Computed values

Task: estimate the HSE06 on r²SCAN geometries result for the nearest metal to an H on metal at an O vacancy holding one H (charge +1) in non-crystalline In–Ga–Zn oxide with [In]:[Ga]:[Zn] = 5:1:3 (remark: such values missed their lab check, which had only other elements; a learned potential made the glass; some sites aren't minima in HSE06; some sites include a lasting rearrangement of the glass).
Answer: mean magnitude of the ¹¹⁵In quadrupolar coupling constant C_Q over 7 sites where that atom is In 226 MHz, min. absolute ¹¹⁵In QCC (C_Q, 7 In sites) 89 MHz, unsigned quadrupolar coupling C_Q of the ¹¹⁵In nucleus, greatest value among 7 sites where the species is In 295 MHz, ¹¹⁵In NQCC (C_Q) magnitude scatter (1σ, N = 7 In sites) 74 MHz and average of abs(C_Q) for indium-115 over the 4 sites where it is bound to 5 O and 1 H 209 MHz